{"formula": "Be-doped InP (F-43m, 7.3×10²⁰ cm⁻³, 3.7% of In sites substituted)", "case": "periodically arranged neutral dopants, cell fixed to the undoped r2SCAN+rVV10 one", "xc": "r2SCAN", "remark": "the same calculation in HSE06 missed its lab check", "change in m_opt with SOC relative to without SOC (undoped host, RBA, matched hole density) [%]": 7}
{"formula": "4H-SiC (P63mc) with N on 1.56% of the C sites (7.6×10²⁰ cm⁻³)", "case": "periodic array of neutral dopants, site beside 4 Si (quasi-cubic), at the undoped r2SCAN lattice, site symmetry 3m", "xc": "r2SCAN", "remark": "the same calculation in HSE06 missed its lab check; another form is close in energy, and other methods may prefer it", "change in optical m* on switching on spin-orbit coupling for the pristine host in the rigid-band approximation (RBA) at the same n-type carrier density [%]": 0.0}
{"formula": "Bi-doped SiGe (F-43m, 7.3×10²⁰ cm⁻³, 3.12% of Si sites substituted)", "case": "periodically doped ordered alloy, neutral impurities, r2SCAN cell parameters from before doping", "xc": "r2SCAN", "remark": "the same calculation in HSE06 missed its lab check", "change in optical m* on switching on spin-orbit coupling for the pristine host in the rigid-band approximation (RBA) at the same n-type carrier density [%]": 0.0}
{"formula": "Se-doped GaAs (F-43m, 6.25% of As sites substituted, 1.4×10²¹ cm⁻³)", "case": "periodic neutral impurities, r2SCAN lattice of the undoped host", "xc": "r2SCAN", "remark": "the same calculation in HSE06 missed its lab check", "change in optical m* on switching on spin-orbit coupling for the pristine host in the rigid-band approximation (RBA) at the same n-type carrier density [%]": 0.0}
{"formula": "B-doped 4H-SiC (P6₃mc, 1.3×10²¹ cm⁻³, 2.78% of Si sites substituted)", "case": "periodic array of neutral dopants, site beside 4 C (hexagonal), at the undoped r2SCAN lattice, site symmetry 3m", "xc": "r2SCAN", "remark": "the same calculation in HSE06 missed its lab check; another form is close in energy, and other methods may prefer it", "change in m_opt with SOC relative to without SOC (undoped host, RBA, matched hole density) [%]": 0.0}
{"formula": "Ga-doped SiGe (F-43m, 6.25% of Si sites substituted, 1.5×10²¹ cm⁻³)", "case": "periodically doped ordered alloy, neutral impurities, r2SCAN cell parameters from before doping", "xc": "r2SCAN", "remark": "the same calculation in HSE06 missed its lab check", "change in m_opt with SOC relative to without SOC (undoped host, RBA, matched hole density) [%]": 5}
{"formula": "cubic SiC (3C, F-43m) with 6.25% of the carbon atoms replaced by boron (3.0×10²¹ cm⁻³)", "case": "periodic neutral impurities, r2SCAN lattice of the undoped host", "xc": "r2SCAN", "remark": "the same calculation in HSE06 missed its lab check", "change in m_opt with SOC relative to without SOC (undoped host, RBA, matched hole density) [%]": 0.0}
{"formula": "InAs (F-43m) with Zn on 6.25% of the In sites (1.1×10²¹ cm⁻³)", "case": "periodic array of neutral dopants, at the undoped r2SCAN+rVV10 lattice", "xc": "r2SCAN", "remark": "the same calculation in HSE06 missed its lab check", "change in m_opt with SOC relative to without SOC (undoped host, RBA, matched hole density) [%]": 20}